Compound; Space group; Functional; E_form [eV per atom]; lab value
Li4Cu3Cr3Te2O16; P1; r2SCAN+U; -1.70; -
CsNpSF2; Cmcm; r2SCAN; -3.00; -
MoCo3Ni12; P4/mmm; r2SCAN; 0.03; -
Sc8Fe2Pd; C2/m; r2SCAN; -0.07; -
Ag2Cr2O7; P-1; r2SCAN; -1.38; formation enthalpy -1218 kJ/mol (298 K)
FeCrF5; P-1; r2SCAN+U; -2.79; -
C10H14MnN4O8; P-1; r2SCAN+rVV10; -0.55; -
ZnGeO3; Pmma; r2SCAN; -1.69; -